With DFT (r2SCAN), we obtain for Ag3Sn2Sb (P6_3/mmc) a formation energy from the elements of 0.1 eV/atom. With hybrid DFT (HSE06), we obtain for Ba2SnI6 (P-3) a computed E_g (direct) of 3.14 eV.